DFT results

Cd2SeTe in P3m1, (11-20) surface, 4.5 Å film / HSE06 / calculated band-gap energy: 2.95 eV